We ran DFT (r2SCAN) on the (010) surface plane of BiSbO3 (No. 33) and found that its surface energy is 0.4 J/m².

When Ti4N5 (No. 87) is calculated with RPBE, the adsorption energy of N by RPBE is 1.17 eV.

We ran DFT (r2SCAN) on rock-salt silver chloride (No. 225) and found that its formation energy is -0.6 eV per atom. Measurements on AgCl (Fm-3m) find a formation enthalpy of -127 kJ/mol (298 K).

When Y2MgZrO6 (P21/c) is calculated with r2SCANh, the theoretical band gap is 6.0 eV.